Hf3Sc2MgN6 (C2/m)
functional: r2SCAN
nearest neighbours (Hf–N): 2.21 Å
nearest neighbours (Sc–N): 2.26 Å
nearest neighbours (Mg–N): 2.27 Å

InHg2CsBr4 (P1)
functional: r2SCAN+rVV10
volume: 35.8 Å³ per atom

Sn2InSr2 (C2/m)
functional: r2SCAN
calculated band gap with spin-orbit coupling: 0.00 eV

Zr5Ge3 (I4/mcm)
functional: r2SCAN
colour CIELAB (L*): 74
colour CIELAB (a*): 0.00
colour CIELAB (b*): 3
colour CIELAB (C*): 3

Ru3Ca8N8 (C2/m)
functional: r2SCAN
largest spin moment within a sphere: 0.38 μB

NiTa2P (Amm2)
functional: r2SCAN
calculated band gap: 0.00 eV

MgZrAs (P4/nmm)
functional: r2SCAN
volume: 19.4 Å³ per atom

Ni3Zr7 (P63mc)
functional: r2SCAN
permittivity at 633 nm (ε1): -3.9
permittivity at 633 nm (ε2): 22

Al11IrLa (C2/m)
functional: r2SCAN
permittivity at 633 nm (ε1): -22
permittivity at 633 nm (ε2): 31

In9Zn2Sr3 (Immm)
functional: r2SCAN
volume: 26.5 Å³ per atom

CrPSe (P213)
functional: HSE06
calculated least direct gap: 2.09 eV

P3N3Br3F3 (Cmc21)
functional: r2SCAN+rVV10 shifted to the HSE06 gap
refractive index at long wavelengths: 1.70
electronic permittivity: 2.91
refractive index at 589 nm: 1.73
birefringence at long wavelengths: 0.015
birefringence at 589 nm: 0.016
Abbe number: 45

NaSb (P21/c)
functional: r2SCAN+rVV10
hole mass (at 13° from c): 0.56 m_e
hole mass (along b): 0.65 m_e
hole mass (at 13° from the normal to the bc plane): 2.6 m_e

Au2CuSc (Pmmn)
functional: r2SCAN
states at the Fermi level per eV per atom of its element (Sc 3d): 0.75
states at the Fermi level per eV per atom of its element (Cu 3d): 0.073
states at the Fermi level per eV per atom of its element (Au 5d): 0.074

TaMgF6 (C2/m)
functional: r2SCAN
electrons per atom (filled shells, Ta 5d): 2.4
band centre from the valence band top (filled shells, Ta 5d): -6.15 eV
electrons per atom (filled shells, F 2p): 5.6
band centre from the valence band top (filled shells, F 2p): -7.52 eV

Rb2BiMoO8P (Ibca)
functional: r2SCAN
quadrupole coupling size (Bi): 54.8 MHz
highest NQR line (Bi): 8.65 MHz
field gradient Vzz (Mo): 2.46 ×10²¹ V/m²
field gradient's asymmetry (Mo): 0.65
quadrupole coupling size (Mo): 1.31 MHz
highest NQR line (Mo): 0.367 MHz